First-principles data

amorphous InGaZnO4 of low density (5.53 g/cm³), O atom (bonded to 1 In and 2 Ga; 2.78 Å from the defect) at an O vacancy (charge 0; the missing O was bonded to 1 In, 2 Ga and 1 Zn; nearest metals Ga at 1.7 Å, Zn at 1.8 Å, In at 2.4 Å, Ga at 2.5 Å and Ga at 3.4 Å) by HSE06 on r2SCAN geometries (remark: such values missed their lab check; a learned potential made the glass) → NQCC C_Q for ¹⁷O 6.07 MHz
Ru(0001), with a quarter layer of O in hcp hollows (2×2), etch step *Ru + *OH + HCl(g) → *Ru-Cl + H2O(g) (HCl turning OH into H2O; once the site has reacted with 1 HCl), 1.01 nm² slab cell by r2SCAN+rVV10 (remark: not checked against measurements; a better way to the gas may need less) → product desorption energy 0.42 eV
amorphous SiO2 surface with 4.1 OH groups per nm², band of the C-H stretch of CH bonded to two C (5 modes per cell) at the reacting site after the step O-H* + SiPh(OMe)3 → O-SiPh(OMe)2* + MeOH, 1.5 nm² per periodic cell by rev-vdW-DF2 (remark: one small patch, and a learned potential made the glass; the product may have lower forms) → bond length averaged over the stretching bonds 1.095 Å
NH adsorbed on Al3Sc(111) exposing both Al and Sc atoms by rev-vdW-DF2 → d(N_ads–Al_surf), shortest 1.93 Å, d(N_ads–Sc_surf), shortest 2.11 Å, internal N-H bond length of the adsorbate 1.03 Å
an isolated pair of neutral Sr and W atoms, lowest electronic state found, spin-unrestricted by scalar-relativistic r2SCAN → expectation value of the total spin-squared operator S² at r = 2.4 Å 6.35, expectation value of the total spin-squared operator S² at r = 2.6 Å 12.04, expectation value of the total spin-squared operator S² at r = 2.8 Å 12.03
the gas-phase reaction TaCl4(dmp) → TaCl4 + dmp, dmp: 3-dimethylaminopropyl by a collision-limit estimate on PBE0-D3(BJ) (remark: not checked against measurements) → log₁₀ of the upper-bound high-pressure-limit rate coefficient in s⁻¹ at 200 °C -10.4, log₁₀ of the upper-bound high-pressure-limit rate coefficient in s⁻¹ at 300 °C -4.8, log₁₀ of the upper-bound high-pressure-limit rate coefficient in s⁻¹ at 400 °C -0.9
HfO2, O PKA, monoclinic baddeleyite structure, axes a < b < c, β = 99°, bonded to 4 Hf, 192-atom cell at 0 K, kicked along [0.99 -1 -0.94], 71° from pointing at a bonded neighbour, on a line that passes 0.1 Å from the O atom 3.6 Å ahead by r2SCAN molecular dynamics (remark: not checked against measurements) → stored energy of the relaxed damage for a recoil energy of 14.3 eV 5.01 eV
gas-phase dissociation Ni(CO)3(PMe3) → Ni(CO)2(PMe3) + CO by r2SCAN-D4//ωB97X-D3(BJ) (remark: not checked against measurements) → D_0 1.59 eV